First-principles data

formula & case & theory & remark & intrinsic-atomic-orbital (IAO) charge of Si (ground state) [e] \\
\hline
SiO2 on Si(001) (model 3) & Si atom (bonded to 2 O at 1.64 to 1.65 Å and 2 Si at 2.32 to 2.34 Å; 0.7 Å from the defect's centre; 0.9 Å into the Si from the interface) at a regular Si-Si bond with added H (charge 0; spin moment 1 μB; 0.5 Å into the Si from the interface) in a stack & HSE06 hybrid DFT & one small model of the interface; the passivant doesn't stay bonded at the defect; the named bond stays whole, and another breaks & 1.04 \\